DFT results

Formula; Case; Theory; Remark; Result
vacant O site in amorphous In–Sn–Zn oxide (In:Sn:Zn = 1:1:1); 23 sampled sites that can trap electrons, Fermi level at the conduction band minimum; DFT-HSE06; "a learned potential made the glass; not checked against measurements"; "percentage of sites with q = +2 as the lowest-energy charge state 78 %; percentage of sites with q = 0 as the lowest-energy charge state 22 %"
vacant O site in amorphous In–Ga–Sn oxide (In:Ga:Sn = 4:1:1); 22 sampled sites that can trap electrons, Fermi level at the conduction band minimum; HISS; "a learned potential made the glass; not checked against measurements"; "percentage of sites with q = +2 as the lowest-energy charge state 77 %; percentage of sites with q = 0 as the lowest-energy charge state 23 %"
vacant O site in amorphous In–Ga–Zn oxide (In:Ga:Zn = 5:1:3); 17 sampled sites that can trap electrons, Fermi level at the conduction band minimum; HSE06 (relaxed in HSE06); "a learned potential made the glass; not checked against measurements"; "percentage of sites with q = +2 as the lowest-energy charge state 94 %; percentage of sites with q = 0 as the lowest-energy charge state 6 %"
vacant O site in amorphous In–Ga–Zn oxide (In:Ga:Zn = 1:2:1); 32 sampled sites that can trap electrons, Fermi level at the conduction band minimum; HISS; "a learned potential made the glass; not checked against measurements"; percentage of sites with q = +2 as the lowest-energy charge state 16 %